Computed values

formula & space group & case & method & remark & result \\
\hline
amorphous In-Ga-Zn-O (In:Ga:Zn = 1:1:4) & - & Zn atom (bonded to 4 O; 3.57 Å from the defect) at interstitial H (charge +1; as a hydroxyl; nearest metals Zn at 2.3 Å, Zn at 2.5 Å, Zn at 2.5 Å, In at 2.6 Å and Ga at 2.7 Å) & LAK on r2SCAN geometries & such values missed their lab check; a learned potential made the glass & ⁶⁷Zn quadrupolar coupling constant C_Q 14.7 MHz \\
isolated F⁰–Y⁰ atom pair & - & collision treated classically, repulsive wall only, lowest state found, as a function of relative translational energy & scalar-relativistic r2SCAN & not checked against measurements & transport cross-section σtr at E = 100 eV 2.74 Å²; transport cross-section σtr at E = 300 eV 1.67 Å²; transport cross-section σtr at E = 1000 eV 0.834 Å²; transport cross-section σtr at E = 3000 eV 0.374 Å² \\
hcp Ru (10-13)[1-210] symmetric tilt grain boundary containing Zn & - & one segregated atom for every 0.67 nm² of boundary & r2SCAN meta-GGA & only its sign was checked against measurements; the host has moments that may be an artifact & ΔW_sep per solute atom (Rice-Wang), as-cleaved solute site, negative for embrittlement -0.96 eV; change in work of separation per unit area (solute left in its as-cleaved position) -0.23 J/m² \\
osmium (Os) & No. 194 & unsupported 0.65-nm-thick nanosheet with (0001) faces, made, 3 monolayers, 300 K, transport along [1-100] & r2SCAN meta-GGA & not checked against measurements & width-normalised ballistic conductance for a chemical potential shift of -0.2 eV 10.1 G₀/nm; width-normalised ballistic conductance for a chemical potential shift of -0.1 eV 11.7 G₀/nm; width-normalised ballistic conductance for a chemical potential shift of +0.1 eV 12.3 G₀/nm; width-normalised ballistic conductance for a chemical potential shift of +0.2 eV 12.4 G₀/nm \\
amorphous SiBCN with 8% H (modelled as Si28B24N54C8H10) & - & reaction B-N + H2 → B-H + H-N of one molecule with one B-N bond, at one 1.4 Å bond picked as typical, with the attacked B bonded to 2 N and 1 C, and the leaving N to 1 H, 1 B and 1 Si at angles of 120° and 123° to the bond & r2SCAN+rVV10 & barely checked against measurements; the glass is a bond-switching model; this glass's gap and easiest reactions may be those of defects; probably about 0.2 eV too low, to judge by coupled cluster on molecules; the attacked bond doesn't fully break & ΔE‡ (relative to the separated gas molecule and glass) 1.93 eV; transition-state energy above the molecule's lowest state beside the bond 2.07 eV \\
amorphous Al2O3 surface with an OH density of 7.2 nm⁻² & - & reaction O-H* + AlMe2(OiPr) → O-AlMe(OiPr)* + CH4 (AlMe2(OiPr) = isopropoxodimethylaluminium) at a full inhibitor layer of acetylacetone (enol) (bound by Hacac + OH* → C5H7O2* + H2O; 3.6 per nm²), less one molecule per cell,, at a gas pressure of 10 Pa, in a 1.11 nm² simulation cell & transition-state theory on rev-vdW-DF2//r2SCAN+rVV10 & not checked against measurements; one patch of a glass that a learned potential made; the slab has a lower form; with estimated vibrations & log10 of the surface reaction rate constant relative to the adsorbed state, k in s⁻¹, T = 250 °C 5.5 \\
amorphous In-Ga-Zn-O (In:Ga:Zn = 3:1:1) & - & O atom (bonded to 2 In, 1 Ga and 1 Zn; 3.51 Å from the defect) at interstitial H (charge +1; as a hydroxyl; nearest metals Ga at 2.4 Å, Zn at 2.7 Å, Zn at 2.8 Å, Zn at 2.9 Å and Ga at 3.0 Å) & LAK on r2SCAN geometries & such values missed their lab check; a learned potential made the glass & ¹⁷O quadrupole coupling C_Q (eQV_zz/h) 1.02 MHz \\
HCl adsorbed on the (100) facet of RuAl with Al as the terminating layer & - & - & rev-vdW-DF2 & - & adsorption-induced change in zero-point energy 0.01 eV; q_Bader(ads) -0.19 e; work function shift on adsorption at 1 adsorbate per 1.07 nm² 0.43 eV; maximum harmonic vibrational wavenumber of the adsorbate 2054 cm⁻¹ \\
gaseous ZrCp2Cl & - & name: chlorobis(cyclopentadienyl)zirconium & r2SCAN-D4//ωB97X-D3(BJ) & not checked against measurements & vertical ionization potential 6.14 eV; adiabatic ionization energy 6.14 eV; vertical EA 0.26 eV \\
rock-salt ScP & Fm-3m & r2SCAN structure & DFT (PBEsol) & - & ρ₀λ product (constant mean free path approximation) 38.1 ×10⁻¹⁶ Ω m² \\
HfSb & No. 63 & r2SCAN-relaxed structure, a < b < c & r2SCAN meta-GGA & - & average Fermi velocity 2.96 ×10⁵ m/s \\
nickel (Ni) & No. 225 & fully relaxed (001)[100] shear deformation & DFT (PBEsol) & - & cell magnetic moment M_tot (1 atoms, 14% shear strain) 0.61 μB \\
boron nitride (BN) & No. 216 & complex formed by O incorporated on the N sublattice and C incorporated on the N sublattice (O(N)–C(N)), most stable configuration of each charge state & HSE06 hybrid DFT & not checked against measurements & ΔEf (q = 0) at a hydrostatic volume change ΔV/V0 = -1.5% 83 meV; ΔEf (q = 0) at a hydrostatic volume change ΔV/V0 = +1.5% -84 meV; formation energy shift for q = 0 under -2% in-plane biaxial strain on (001), energetically preferred orientation 157 meV; formation energy shift for q = 0 under +2% in-plane biaxial strain on (001), energetically preferred orientation -187 meV; E_form(ε = -1%) − E_form(ε = 0), uniaxial σ ∥ [110], q = 0, lowest-energy orientation 35 meV; E_form(ε = +1%) − E_form(ε = 0), uniaxial σ ∥ [110], q = 0, lowest-energy orientation -54 meV \\
B33 ZrNi & No. 63 & r2SCAN-relaxed structure, a < c < b & DFT (PBEsol) & the lattice has imaginary phonons at 295 K in one or more functionals & ρ₀λ product along a (constant mean free path approximation) 12.4 ×10⁻¹⁶ Ω m²; resistivity–mean free path product for transport along b, constant-λ approximation 15.9 ×10⁻¹⁶ Ω m²; (ρ₀λ)_c, constant mean free path 19.0 ×10⁻¹⁶ Ω m²; product of bulk resistivity and electron mean free path ρ0λ (constant λ, conductivity averaged over directions) 15.3 ×10⁻¹⁶ Ω m² \\
the gas-phase dissociative ionization e⁻ + InMe(OAc) → InMe + OAc⁺ (rearranged) + 2 e⁻ & - & - & r2SCAN-D4//ωB97X-D3(BJ) & not checked against measurements & 0 K thermochemical limit for the reaction 10.82 eV \\
β-silicon nitride & No. 176 & C incorporated on the Si sublattice (C(Si)), Cs-symmetric defect, net charge +1 & PBEsol at r2SCAN's lattice & - & mean separation of the defect's carbon atom from 3 neighbouring nitrogen atoms 1.399 Å \\